compound  system  functional  QTAIM charge of the Cr atom with the defect in the +3 charge state [e]  QTAIM charge of the Cr atom with the defect in the +2 charge state [e]  QTAIM charge of the Cr atom with the defect in the -1 charge state [e]  QTAIM charge of the Cr atom with the defect in the -3 charge state [e]
antimonselite (antimony selenide)  chromium interstitial defect  r2SCAN+rVV10  1.19  1.08  1.01  0.99